Computed values

crystal & case & functional & remark & result \\
\hline
Pt at the Cu/TiN coincidence phase boundary with (111) planes facing each other and Ti-terminated TiN & one solute atom per 0.66 nm², matched at 4:3 surface cells, rotated by 30°, TiN strained by -2.4% and -2.4% & r2SCAN meta-GGA & not checked against measurements; an idealized interface, with no sites tried inside the TiN; the conductor would break within itself first & E_seg,FS (solute, bulk Cu substitutional site to TiN fracture surface, negative if bound) -0.49 eV \\
Te at the Cu(111)/β-Si3N4(0001) coincidence interface & one solute atom per 0.50 nm², matched at 9:1 surface cells, rotated by 0°, Si3N4 strained by -0.3% and -0.3% & r2SCAN meta-GGA & not checked against measurements; an idealized interface, with no sites tried inside the Si3N4; the conductor would break within itself first; the fracture surfaces are metastable & surface segregation energy E_seg^surf relative to substitution in bulk Cu, solute on the Cu fracture surface (negative if bound) -3.19 eV \\
Hf segregant at the Σ11 (113)[1-10] STGB in fcc Cu & one solute atom per 0.85 nm² & r2SCAN meta-GGA & not checked against measurements & E(solute at its most stable site on either fracture surface) − E(solute on a substitutional site in bulk Cu) -0.33 eV \\
W at the Cu(111)‖3C-SiC(111) coincidence interface, SiC being Si-terminated & one solute atom per 0.72 nm², matched at 13:9 surface cells, rotated by 13.9°, SiC strained by -1.4% and -1.4% & r2SCAN meta-GGA & not checked against measurements; an idealized interface, with no sites tried inside the SiC; the conductor would break within itself first; includes a transfer of charge that parted faces wouldn't have & E_seg,FS (solute, bulk Cu substitutional site to SiC fracture surface, negative if bound) 0.15 eV \\